First-principles data

- amorphous InGaZnO4, Ga atom (bonded to 4 O at 1.80 to 1.85 Å) (the lower in coupling of 2 such), quenched, defect-free, sample ID 5: r2SCAN with semicore states (remark: such values missed their lab check; a learned potential made the glass) quadrupole coupling C_Q of ⁷¹Ga 12.7 MHz
- reaction Ta((CH3)3CNH)(NH)* → Ta((CH3)3CNH)N* + H* on N-terminated ε-TaN(10-11): r2SCAN+rVV10//rev-vdW-DF2 (remark: this method puts whole depositions too far uphill) reaction energy (each species adsorbed separately) -0.82 eV
- decomposition of surface-bound CH2CHCH2O to surface-bound CH2CHCH2 and oxygen adatom on Rh(111): harmonic transition-state theory on RPBE//rev-vdW-DF2 log10 of the forward rate constant in s⁻¹ (200 °C) 6.6, log10 of the forward rate constant in s⁻¹ (300 °C) 7.8, log10 of the forward rate constant in s⁻¹ (400 °C) 8.6, log10 of the backward rate constant in s⁻¹ (300 °C, per site at unit coverages) 0.7
- reaction Co(Me-amd)2(g) + 2 SiH3N(CH3)2(g) → CoSi2(s) + 2 CH3NC(CH3)NCH2(g) + 2 CH3NCH2(g) + 5 H2(g), Me-amd: N,N'-dimethylacetamidinate: ωB97M(2) with measured sublimation enthalpies and rev-vdW-DF2's formation energy of the solid (remark: the same calculation in ωB97M-V missed its lab check) reaction enthalpy at 298 K 2.77 eV